Calculated properties

| compound | system | functional | remark | result |
|---|---|---|---|---|
| otherwise H-passivated Si(001)-2×1 surface | reaction SiH3CH3(g) → SiH3* + CH3* (dissociative adsorption) at the two atoms of one dimer (bare Si and bare Si), surface supercell of 2.36 nm² | HSE06-D3(BJ)//r²SCAN+rVV10 with a CCSD(T) cluster correction | not checked against measurements | reactant adsorption energy (negative if bound) -0.44 eV; reaction energy ΔE, separated reactants → product -2.37 eV |
| GaN(0001) with NH₂ (θ = 0.75) and NH₃ (θ = 0.25) coadsorbed on separate surface Ga atoms | etch step *Ga + *NH2 + HF(g) → *Ga-F + NH3(g) (HF turning NH2 into NH3), cell area 1.05 nm² | RPBE//r²SCAN+rVV10 | not checked against measurements; the polar slab has an unscreened field | reactant adsorption energy before reaction (negative means binding) -0.16 eV; reaction energy at infinite separation of both reactants and products -1.54 eV; ΔE_rxn (separated reactants → separated products, most favourable site found) -1.54 eV; energy change from the separated reactants to the products as adsorbed, desorption not included 0.75 eV |
| amorphous SiO₂ with a surface OH concentration of 4.1 × 10¹⁴ cm⁻² | etch step (*O)2SiF2 + PF3(g) → (*O)SiF3 + *OPF2 (PF3 breaking the Si-O back bond; once the site has reacted with 1 HF), at the silicon atom that originally has 1.57 and 1.58 Å Si-F bonds and 1.60 and 1.61 Å Si-O bonds, losing the 1.61 Å bond, 1.45 nm² per cell | HSE06-D3(BJ)//r²SCAN+rVV10 with a ωB97M-V cluster correction | not checked against measurements; one patch of a glass that a learned potential made; one site of one small amorphous model; the surface is metastable, as it has a lower form | E_ads of the reactant (negative if bound) -0.57 eV; ΔE (separated reactants → product) -0.24 eV |
| clean 2×1 surface of pseudomorphic Si₀.₇₅Ge₀.₂₅(001) with the Si in-plane lattice parameter (in-plane strain −1.0%) | reaction SiH2Cl2(g) → SiHCl2* + H* (dissociative adsorption) at the two atoms of one dimer (bare Ge and bare Ge), surface supercell of 2.36 nm² | RPBE//r²SCAN+rVV10 | not checked against measurements; one random arrangement of the alloy | reactant adsorption energy (negative if bound) 0.17 eV; reaction energy ΔE, separated reactants → product -0.78 eV |
| otherwise H-covered Ge(110) | reaction SiH4(g) → SiH3* + H* (dissociative adsorption) at two bonded surface atoms (bare Ge and bare Ge), 1.36 nm² cell | HSE06-D3(BJ)//r²SCAN+rVV10 with a ωB97M-V cluster correction | not checked against measurements | reactant adsorption energy (negative if bound) -0.38 eV; reaction energy ΔE, separated reactants → product -1.70 eV |
| hydroxylated (001) surface of anatase TiO₂, bearing 4.7 terminal OH groups per square nanometre | reaction O-TiCl3* + H2O → O-TiCl2(OH)* + HCl (co-reactant's ligand exchange; following O-H* + TiCl4 → O-TiCl3* + HCl; the grafted Ti is bonded to one O and one OH of the surface), surface supercell of 1.28 nm² | HSE06-D3(BJ)//r²SCAN+rVV10 | not checked against measurements | reactant adsorption energy (negative if bound) -0.93 eV |
| bixbyite Y₂O₃(111) ALD starting surface with 3.1 bridging hydroxyls (OH) per nm² | reaction O-H* + MoO2Cl2 → O-MoO2Cl* + HCl (first ligand exchange), surface supercell of 1.94 nm² | HSE06-D3(BJ)//r²SCAN+rVV10 | not checked against measurements | reactant adsorption energy (negative if bound) -3.11 eV; E_rxn (separated products vs. separated reactants) -1.33 eV; reaction energy ΔE, separated reactants → separated products, at the most favorable site found -1.65 eV; E_rxn with the gaseous product still adsorbed, relative to the separated reactants -1.78 eV; energy needed to release the adsorbed product into the gas phase 0.45 eV |
| α-AlF3(01-12) at its fivefold site | ligand transfer F* + TiCl4 → Cl* + TiFCl3, which hands Cl to a top Al atom (originally bonded to 5 F), 1.92 nm² cell | HSE06-D3(BJ)//r²SCAN+rVV10 | not checked against measurements | reactant adsorption energy before reaction (negative means binding) -1.49 eV; energy change from the separated reactants to the products as adsorbed, desorption not included -0.38 eV |
| monolayer MoS2, with one top S in 16 missing | etch step HBr(g) → Br (on 1 Mo) + H (on 2 Mo) (HBr splitting its H-Br bond, starting over Mo and S), cell area 1.40 nm² | r²SCAN+rVV10 | not checked against measurements | reactant adsorption energy before reaction (negative means binding) -0.27 eV; ΔE_rxn (separated reactants → product) -0.20 eV |
| Si(110) surface with its remaining dangling bonds terminated by H | reaction GeH4(g) → GeH3* + H* (dissociative adsorption; GeH3 goes to the Si atom and H to the Ge atom) at two bonded surface atoms (bare Si and bare Ge), surface supercell of 1.25 nm² | r²SCAN+rVV10 | not checked against measurements | reactant adsorption energy (negative if bound) -0.38 eV; energy of reaction from isolated reactants to product, at the best site identified -2.20 eV |
| bare α-Al2O3(0001) | ligand transfer O* + CF4 → O-CF3* + F*, which hands F to a top Al atom (originally bonded to 3 O), 1.37 nm² cell | rev-vdW-DF2//r²SCAN+rVV10 | not checked against measurements | reactant adsorption energy before reaction (negative means binding) -0.31 eV; E_rxn at the lowest-energy site found, separated reactants → product -1.38 eV |
| otherwise H-covered 4H-SiC(000-1) with bilayer steps | reaction SiCl2(g) + CH3* → CH2(SiHCl2)* (insertion in a surface bond) at a surface Si atom at a step's edge, a neighbouring Si bears H, 2.62 nm² cell | RPBE//r²SCAN+rVV10 | not checked against measurements | reactant adsorption energy (negative if bound) 0.04 eV; reaction energy ΔE, separated reactants → product -1.12 eV |
| β-phase Si₃N₄(0001) with surface group densities of 6.0 nm⁻² (NH₂) and 6.0 nm⁻² (NH) | reaction N-H* + SiMe2(NMe2)2 → N-SiMe(NMe2)2* + CH4 (first ligand exchange), surface supercell of 1.50 nm² | ωB97M-V//r²SCAN+rVV10 | not checked against measurements | reactant adsorption energy (negative if bound) -0.64 eV; E_rxn (separated products vs. separated reactants) -1.17 eV; E_rxn with the gaseous product still adsorbed, relative to the separated reactants -1.40 eV; energy needed to release the adsorbed product into the gas phase 0.22 eV |
| clean Si(001)-2x1 | reaction BH3(g) → BH2* + H* (dissociative adsorption; BH2 goes to the Si atom and H to the P atom) at the two atoms of one dimer (bare Si and bare P), surface supercell of 2.36 nm² | HSE06-D3(BJ)//r²SCAN+rVV10 | not checked against measurements; its electronic state is in doubt | reactant adsorption energy (negative if bound) -1.73 eV; reaction energy ΔE, separated reactants → product -1.17 eV |
| clean MgO(100) | reaction SiMe3(NMe2) → SiMe3* + NMe2* (dissociative adsorption), surface supercell of 1.41 nm² | r²SCAN+rVV10 | not checked against measurements | reactant adsorption energy (negative if bound) -0.87 eV; reaction energy ΔE, separated reactants → product 0.26 eV |
| bare Co(0001) | etch step NF3(g) → 2 F (each on 3 Co) + NF (on 3 Co) (NF3 breaking its N-F bond), 0.84 nm² cell | RPBE//r²SCAN+rVV10 | not checked against measurements | reactant adsorption energy before reaction (negative means binding) 0.37 eV; ΔE_rxn (separated reactants → product) -4.53 eV |